Calculated properties

1. gas-phase reaction Fe(iPr-amd)3 → Fe(iPr-amd)2 + iPr-amd, iPr-amd: N,N'-diisopropylacetamidinato: a collision-limit estimate on ωB97M-V//PBE0-D3(BJ) (remark: not checked against measurements; a ground state's spin is unsure) upper bound on log10(k∞/s⁻¹) at 200 °C 2.7, upper bound on log10(k∞/s⁻¹) at 300 °C 6.1, upper bound on log10(k∞/s⁻¹) at 400 °C 8.5